crystal & space group & case & theory & result & experiment \\
\hline
YPtGa & Pnma & - & DFT-r2SCAN & mean atomic volume 19.4 Å³/atom & - \\
ScMg2Cu & I4/mmm & - & DFT-r2SCAN & line resistivity at 8 nm linewidth and 300 K (square cross-section, r2SCAN with any spin-orbit coupling correction) 31.8 micro-ohm cm; Drude relaxation time at 300 K (r2SCAN, with any spin-orbit correction) 11.1 fs; electrical resistivity due to phonon scattering at 77 K in the Ziman approximation, using r2SCAN with any correction for spin-orbit interaction 3.37 micro-ohm cm; ħω_p (r2SCAN, incl. any SOC correction) 4.74 eV; temperature coefficient of the phonon-limited resistivity at 300 K 0.360 % per K; r2SCAN electrical resistivity anisotropy ratio (max/min, including any SOC correction) 1.03 & - \\
ordered HoGe0.25Si0.75 & Pmm2, no. 25 & - & DFT-r2SCAN & bulk modulus K 96 GPa & - \\
chalcopyrite silver gallium disulfide & - & temperature: 300 & DFT-HSE06 & lattice part of the thermal conductivity parallel to c at 300 K (Boltzmann transport theory, HSE06 hybrid DFT) 1.41 W/(m K) & thermal conductivity 1.4 W/(m K) (along c, 293 K) \\
TiCrC2 (titanium chromium carbide) & P63/mmc, no. 194 & - & DFT-PBEsol & shear modulus 200 GPa; Young's modulus 494 GPa & - \\
Cu2Se2SiTe2Zn & C2, no. 5 & temperature: 600, bands: hse06, carriers: electrons, doping: 19 & AMSET without the carriers' screening of phonons (r²SCAN's bands fitted to HSE06's, with spin-orbit coupling) & thermoelectric power from AMSET for 10¹⁹ electrons/cm³ at 600 K -275 uV/K; (S²σ)_max along the best-performing axis (n-type, T = 600 K, AMSET) 22.1 μW/(cm K²); thermoelectric power factor (PF) anisotropy ratio, best/worst axis, with electron doping optimised for the best axis (AMSET, T = 600 K) 2.2 & - \\
ZnFe(CO3)2 & R-3 & - & r²SCAN+U & bulk modulus K 130 GPa & - \\
(11-22)-oriented C14 Be2Mo surface & P63/mmc, no. 194 & - & r²SCAN+rVV10 & E_surf 3.55 J/m^2 & - \\
cubic K2O3Sn2 & - & - & DD-r²SCANH with spin-orbit coupling & smallest vertical gap relative to the band gap E_g, both from DD-r2SCANH 0.02 eV & - \\
VMnB3 & Cmcm & transition: Néel & r²SCAN linear response & molecular-field Néel point from a linear-response calculation 1149 K; Curie-Weiss temperature from linear response 1029 K; spin-wave bandwidth (linear response) 383 meV; magnon velocity from linear response 18.3 km/s & - \\
RbTbTe2 (rubidium terbium telluride) & R-3m, no. 166 & - & DFT-r2SCAN & bulk modulus K 30 GPa & - \\
Zr6Ti12O (zirconium titanium oxide) & R-3m, no. 166 & (12-32) surface & DFT-r2SCAN & E_surf 2.02 J/m^2 & - \\